Calculated properties

HSE06@PBE gives the LiZnSb(11-20) surface [P6_3mc] (4.3 Å film) a VBM depth below vacuum of 4.50 eV.
LAK gives a two-dimensional crystal of ScHO2 [Cmc2_1] (2 layers) a VBM depth below vacuum of 5.60 eV.
DFT (PBEsol) gives the rutile CrO2(001) surface [P4_2/mnm] (5.8 Å film) a VBM depth below vacuum of 6.14 eV.
Experimentally, Cs2SnI6 (Fm-3m) has an ionisation energy of 5.92 eV (approximate value, X-ray photoelectron spectroscopy). DFT (PBEsol) gives the Cs2SnI6(111) surface [Fm-3m] (13.9 Å film) a VBM depth below vacuum of 5.74 eV.